DFT results

* otherwise H-covered diamond(110), reaction NH2* → NH* + H* (decomposition of an adsorbed fragment; the group's H moves to a surface C atom that is bonded to its site) at two bonded surface atoms (C-NH2 and bare C), 1.07 nm² cell: r²SCAN+rVV10 new H-C bond length in the product 1.09 angstrom